Computed values

crystal  space group  theory  result
Ba₃FeSn₂O₉  P3̄m1, trigonal  r²SCAN+U  DOS at E_F with SOC 0.08 per eV per atom
ZrNiIr  Imma  r2SCAN  DOS at E_F with SOC 1.01 per eV per atom; cohesive energy E_c including the spin-orbit interaction 6.19 eV per atom
ZrPtCuIn  F4̄3m, cubic  r2SCAN  DOS at E_F with SOC 0.35 per eV per atom
HfRu2Al10  Cmcm  r2SCAN  DOS at E_F with SOC 0.19 per eV per atom; cohesive energy E_c including the spin-orbit interaction 4.64 eV per atom